In experiments on LaSb (Fm-3m), a = 6.488 Å (NaCl type). rock-salt LaSb [Fm-3m] was studied in GGA-PBE, where its density equals 6.172 g/cm³, its mean nearest-neighbor separation equals 3.273 Å, its lattice constant a equals 6.546 Å and its mean La-site bond distance (CN = 6) equals 3.273 Å. KYNb<sub>2</sub>O<sub>6</sub> [P4/mmm] was studied in r²SCAN, where its density equals 5.310 g/cm³, its mean nearest-neighbor separation equals 2.149 Å, its lattice constant a equals 4.021 Å, its lattice parameter c equals 7.926 Å and its mean Nb-site bond distance (CN = 6) equals 2.008 Å.